compound & symmetry & system & theory & remark & result \\
\hline
K2CaZrS4 & P2/m & - & PET-MAD-S 1.6 (machine-learned potential) & without LO-TO splitting & top zone-centre optical mode 317 cm-1 \\
AgGa2AsSe2 & I-4m2 & - & DFT-PBEsol & - & VRH shear modulus G 23.68 GPa; Young's modulus (Voigt–Reuss–Hill average) 63.04 GPa; single-crystal elastic constant C11 100.8 GPa; single-crystal elastic constant C12 31.24 GPa; single-crystal elastic constant C13 51.53 GPa; single-crystal elastic constant C33 90.79 GPa \\
Sc2AgGa3 & Pmm2 & at 8 GPa & DFT-HSE06 & - & DOS within ~0.2 eV of E$_{F}$ 0.410 states/eV per atom \\
intermetallic TaPt & No. 166 & - & DFT-PBEsol & - & lowest ω$_{opt}$(Γ) (< 0 if imaginary) 88.79 cm-1; ρ$_{ph}$(300 K) in the ab plane 7.367 μΩ·cm; c-axis resistivity due to electron-phonon scattering at 300 K 17.75 μΩ·cm; λ 0.400; electron MFP at 300 K 9.111 nm \\